Calculated properties

When VPt3 (Pm-3m) is measured, the saturation moment per atom is 0.0253 μB (Cu3Au type, atomically ordered). According to PBEsol, Cu3Au-type VPt3 has a net spin moment of 0.3 μ_B/atom.
According to r²SCAN, a (001)-oriented slab of Co5Ni2 (approximately 11 Å thick, {210} in cubic notation, with iron replacing the outermost cobalt) has a net spin moment of 1.7 μ_B/atom.